Formula; Space group; Case; Method; Remark; Result; experiment
monoclinic TaNbPt2Zn8; C2/m, monoclinic; -; DFT-PBEsol; -; calculated VBM–CBM gap 0.00 eV; -
matlockite-type BaFCl; P4/nmm; -; r²SCAN+D4; -; "lowest zone-centre optic mode frequency (negative when imaginary) 82.41 cm⁻¹; ε_∞ (isotropic average) 2.828; polarization-averaged long-wavelength refractive index 1.682; extraordinary minus ordinary refractive index -0.012"; refractive index 1.64 (tetragonal, at 589 nm)
tetragonal Al2SnTe; I-42d, tetragonal; -; GAM; -; calculated VBM–CBM gap 0.60 eV; -
triclinic Sr6Al4AsP7; P1, triclinic; -; DFT-r2SCAN; -; static k value 14.9; -
monoclinic Cs2Al2As2S; C2/m, monoclinic; at 6 gigapascals; DFT-HSE06; without LO-TO splitting; highest Γ-point phonon frequency 482 cm⁻¹; -
Hg3Zn3S4Te2; Cm; -; DFT-r2SCAN; -; "volumetric mass density 6.384 g/cm3; average nearest-neighbor distance ⟨d_NN⟩ 2.453 Å; a-axis lattice constant 15.32 Å; cell parameter along the b axis 4.182 Å; c lattice constant 9.958 Å; β (conventional cell) 105.6 °"; -
tetragonal Ag2AuIn; P4/mmm, tetragonal; -; r²SCAN-L; -; calculated VBM–CBM gap 0.00 eV; -
tetragonal Mg3BeN2O; P4/mmm, tetragonal; -; DFT-HSE06; -; effective mass of electrons 0.28 m₀; -
Sn2Sb2Te5; Cm; -; MACE-MPA-0 (machine-learned potential); -; average volume per atom 34.9 Å^3/atom; -
monoclinic SbS2; C2, monoclinic; constrained to the AsS2 lattice; r²SCAN+D3(BJ); -; lowest zone-centre optic mode frequency (negative when imaginary) 29.29 cm⁻¹; -
orthorhombic RbBa2TaO5; Immm, orthorhombic; -; r²SCAN+D3(BJ); -; ΔE_f -2.96 eV per atom; -
orthorhombic Sc2ZrO; Cmmm, orthorhombic; -; r²SCAN+rVV10; -; "electronic DOS in a window of about ±0.2 eV centered on the Fermi energy 0.877 states/eV per atom; ⟨v_F⟩ 3.060 10⁵ m/s"; -
Na3LiB2F10; C2/m; -; GW (G₀W₀@r²SCAN); -; calculated VBM–CBM gap 11.67 eV; -
tetragonal HfTiCu; P4/nmm, tetragonal; -; DFT-PBEsol; -; lowest zone-centre optic mode frequency (negative when imaginary) 77.58 cm⁻¹; -
Pb3CdTe4; Pmmm; -2% biaxial strain in the (001) plane; PET-OMAD-S (machine-learned potential); without LO-TO splitting; highest Γ-point phonon frequency 115 cm⁻¹; -
hexagonal Sc3CuIn2Al3; P-62m, hexagonal; -; DFT-r2SCAN; -; average volume per atom 19.2 Å^3/atom; -